Computed values

According to DFT-PBEsol, Lu2Co3Si5 (P4/mnc) has a volume of 13.7 Å³/atom.